| formula | space group | functional | g(E_F) [per eV per atom] |
|---|---|---|---|
| La3Ni3Bi | P63/m, No. 176 | r2SCAN | 0.47 |
| MgTa2Ir2 | P4/mbm | r2SCAN | 0.57 |
| Mo3B2 | Immm | r2SCAN | 0.48 |
| Nb2RhPd | P4/mmm, No. 123 | r2SCAN | 0.83 |